DFT results

trigonal Ni<sub>3</sub>Co<sub>2</sub>Cu (space group No. 164) by DFT (LDA) (remark: doubtful: it includes the strain energy of another functional's geometry) -> heat of formation 0.20 eV atom⁻¹
tetragonal Sc<sub>2</sub>ZrIn (space group No. 123), (001) biaxial strain, ε = -2% by PET-OMAD-S (machine-learned potential) (remark: doubtful: it relaxed to a cell whose proportions differ from the given one's by over 8%) -> minimum optical phonon frequency ω<sub>min</sub> at the Γ point (imaginary modes negative) 95.17 cm-1
cubic SrH<sub>2</sub> (space group No. 225) by DFT-PBEsol -> calculated band gap 0.49 eV
hexagonal LaSH (space group No. 187) by PET-OMAD-S (machine-learned potential) -> volume per atom 17.8 Å3/atom
TaMoS3Te (space group P3m1), +2% biaxial strain in the (0001) plane by r2SCAN+D3(BJ) (remark: without LO-TO splitting) -> highest Γ-point phonon frequency 431 cm-1
orthorhombic IrRh<sub>3</sub> (space group No. 47) by DFT-PBEsol -> dimensionless electron–phonon coupling λ<sub>el</sub>-ph 0.374, electron mean free path at room temperature 7.463 nm
tetragonal B<sub>2</sub>NP (space group No. 122), -2% uniaxial strain parallel to [100] by r2SCAN-L -> calculated lowest direct bandgap 2.646 eV
Ga4TeSeS2 (space group Cm) by DFT (LDA) -> calculated band gap 0.77 eV
monoclinic CdAu<sub>2</sub>F<sub>8</sub> (space group No. 12) by rVV10 (remark: doubtful) -> electron effective mass 1.50 m_0
CsZnAs (space group P4/nmm) by PET-OMAD-S (machine-learned potential) -> elastic stiffness constant C<sub>44</sub> 23.22 GPa, VRH Poisson's ratio 0.192, speed of sound (longitudinal, polycrystalline) 3.079 km/s, polycrystalline transverse sound velocity 1.902 km/s, Debye temperature (elastic) 207.3 K
LaNi2P2 (space group I4/mmm), at 7.5 GPa by DFT (r2SCAN) -> ρλ along the c-axis 12.32 10⁻¹⁶ Ω m²
tetragonal Zn<sub>4</sub>LaCd (space group No. 123) by DFT (r2SCAN) -> volume per atom 19.1 Å3/atom
trigonal YScAlN<sub>3</sub> (space group No. 156), +2% uniaxial strain parallel to [0001] by LAK -> volume per atom 11.8 Å3/atom
rhombohedral Cd<sub>2</sub>Mg<sub>5</sub>Te<sub>7</sub> (space group No. 160) by MACE-MPA-0 (machine-learned potential) -> volume per atom 35.1 Å3/atom
orthorhombic Rb<sub>4</sub>Li<sub>2</sub>BiSb (space group No. 38), +3% uniaxial strain parallel to [001] by rev-vdW-DF2 -> strain-induced change in total energy 1.845 meV/atom, axial stress under uniaxial loading (tensile positive) 0.476 GPa
trigonal K<sub>2</sub>AgRhH<sub>6</sub> (space group No. 164) by DFT-PBEsol -> elastic stiffness constant C<sub>33</sub> 143.5 GPa, elastic stiffness constant C<sub>44</sub> 3.28 GPa, VRH Poisson's ratio 0.286
AlBAs2 (space group P-4m2), +1% biaxial strain in the (001) plane by hybrid DFT (HSE06) -> calculated lowest direct bandgap 1.459 eV
orthorhombic PtPdCoNi (space group No. 74) by PBEsol+DMFT -> maximum long-time d-shell magnetic moment in the paramagnetic phase 1.809 μ_B, max. instantaneous d moment 1.984 μ_B
tetragonal Ti<sub>2</sub>RhSi<sub>2</sub> (space group No. 127) by hybrid DFT (HSE06) (remark: doubtful: it includes the strain energy of another functional's geometry) -> heat of formation -1.03 eV atom⁻¹
triclinic SnHfSiGeO<sub>7</sub> (space group No. 1) by hybrid DFT (HSE06) -> calculated lowest direct bandgap 4.172 eV
tetragonal PdNi<sub>2</sub>Al (space group No. 123) by r2SCAN+rVV10 -> magnetic moment per atom 0.21 μ_B/atom
monoclinic Pb<sub>2</sub>SSe (space group No. 12) by DFT (r2SCAN) -> volume per atom 28.0 Å3/atom
hexagonal KAuI<sub>2</sub> (space group No. 194) by AM05 -> calculated lowest direct bandgap 3.129 eV
orthorhombic TaTi<sub>2</sub> (space group No. 65) by WC (remark: doubtful: it includes the strain energy of another functional's geometry) -> heat of formation 0.10 eV atom⁻¹